Simulation summary

SrLaFeSnO6 (Pc) by r²SCAN+U -> cell volume per atom 12.8 Å3/atom